crystal  functional  remark  result  measured
Pm-3m RuAl(111) on Fm-3m ZrO2(111)  r2SCAN+rVV10 with HSE06 band edges  this method failed a lab check: a barrier's change between two metals on one substrate  Schottky barrier to the conduction band 1.60 eV; Schottky barrier to the valence band 3.40 eV  -
Au on GaN(10-10)  r2SCAN with HSE06 band edges  this method failed its lab check  Schottky barrier to the conduction band 1.39 eV; Schottky barrier to the valence band 1.76 eV  Au on GaN: Schottky barrier for electrons = 0.94 eV (film, n-type, unintentionally doped, HVPE-grown, capacitance-voltage), Schottky barrier for holes = 1.9 eV (chemically cleaned, air-exposed surface, SXPS)
Si(001)/Cr3Si interface, with segregated Mg  r2SCAN with HSE06 band edges  this method failed its lab check  Schottky barrier to the conduction band 0.52 eV; Schottky barrier to the valence band 0.60 eV  -
amorphous Hf0.8Ti0.2O1.45N0.36 on Ge  r2SCAN with hybrid band edges  a learned potential made the glass; this method failed its lab check  conduction band offset (Hf0.8Ti0.2O1.45N0.36 relative to Ge) 1.521 eV; valence band offset (hole barrier) 2.332 eV  -